Simulation summary

A (110)-oriented surface of MnTlCs2Cl6 [Fm-3m, #225] (7.5 Å thin film) was studied in GGA-PBEsol, where its ionization energy equals 5.37 eV. The (010) surface of SrTa2O6 [C2/m] (3.9 Å film) was studied in HSE06, where its ionization energy equals 8.14 eV. Within GGA-PBEsol, a (010)-oriented surface of GeSi2 [P2_1/m, #11] (hydrogen-terminated film, 7.8 Å thick) is found to have an ionization energy of 4.62 eV. A (100)-oriented surface of ScSeS [P-1, #2] (11.2 Å thin film) was studied in HSE06 (remark: doubtful: the k-mesh, or the interpolation on it, may be too coarse), where its ionization energy equals 5.05 eV. The (100) surface of CdZn2SSe2 [I-4m2] (8.0 Å film) was studied in GGA-PBEsol, where its ionization energy equals 5.63 eV. Within PBEsol+D3(BJ), a (010)-oriented surface of Al2GaInP2Sb2 [Cm, #8] (10.4 Å thin film) is found to have an ionization energy of 4.57 eV. Within OFR2, a (110)-oriented surface of Cu2GeSe3 (copper germanium selenide) [Cmc2_1, #36] (11.7 Å thin film) is found to have an ionization energy of 4.87 eV. Within r²SCAN, a (11-20) film of ZnAlPS (about 13 Å thick (on the ordered crystal's own axes), with Sb for the outermost P) is found to have an ionization energy of 5.73 eV. Within PBEsol+D3, a (100)-oriented surface of Al2InSb3 [C2, #5] (13.3 Å thin film) is found to have an ionization energy of 4.63 eV. Within r2SCAN+rVV10, a (110)-oriented surface of Ni2Ge3O8 [C2/m, #12] (4.9 Å thin film) is found to have an ionization energy of 6.54 eV. Within HSEsol, an atomically thin sheet of InSbSTe2 [Pm, #6] (2-layer) (remark: doubtful) is found to have an ionization energy of 5.72 eV. Within HISS+SOC, a (010)-oriented surface of AlGa3N2As2 [Cm, #8] (3.5 Å thin film) (remark: doubtful: this k-mesh is coarse for a metal) is found to have an ionization energy of 6.21 eV. Within sX-LDA, a (110)-oriented surface of In2AsBi [I-42d, #122] (9.2 Å thin film) is found to have an ionization energy of 4.81 eV. The (010) surface of MgCd4Se5 [Cm] (8.6 Å film) was studied in GGA-PBEsol, where its ionization energy equals 5.84 eV. A (101)-oriented surface of rutile magnesium fluoride (12.8 Å thin film) was studied in LDA, where its ionization energy equals 8.67 eV. The (010) surface of CsPdTe [C2/m] (9.1 Å film) was studied in vdW-DF3-opt1, where its ionization energy equals 4.33 eV.